Simulation summary

Q: What does DFT (LDA) give for Ti15Te11Br [Cm]?
A: The electronic density of states near the Fermi level (within about 0.4 eV) is 0.880 states/eV per atom.

Q: What does AM05 give for V5InB2 [Immm]?
A: The electronic density of states near the Fermi level (within about 0.4 eV) is 0.652 states/eV per atom.

Task: estimate the r²SCAN+rVV10 result for Si substituting for Ge in Sc3GeTe2 [C2/c] (1 in 6).
Answer: electronic density of states near the Fermi level (within about 0.4 eV) 0.381 states/eV per atom

Task: estimate the DFT-HSE06 result for Y6PAs5 [C2/m].
Answer: electronic density of states near the Fermi level (within about 0.4 eV) 0.061 states/eV per atom